Calculated properties

crystal & symmetry & functional & result \\
\hline
AuBLaPt₃ & P6/mmm, no. 191 & r2SCAN & avg. Bader charge (La) 1.73 e; avg. Bader charge (Pt) -0.54 e; avg. Bader charge (Au) -0.43 e; avg. Bader charge (B) 0.33 e \\
AcAs₄PaSr₂ & P2/m, no. 10 & r²SCAN+rVV10 & avg. Bader charge (Sr) 1.43 e; avg. Bader charge (Ac) 1.81 e; avg. Bader charge (Pa) 1.93 e; avg. Bader charge (As) -1.65 e \\
Ir₂TaTi₃ & P4/mmm, no. 123 & r2SCAN & avg. Bader charge (Ti) 1.34 e; avg. Bader charge (Ta) -0.69 e; avg. Bader charge (Ir) -1.66 e \\
C₁₆H₁₁F₃O & P-1, no. 2 & r²SCAN+rVV10 & avg. Bader charge (C) 0.15 e; avg. Bader charge (H) 0.08 e; avg. Bader charge (O) -1.19 e; avg. Bader charge (F) -0.68 e \\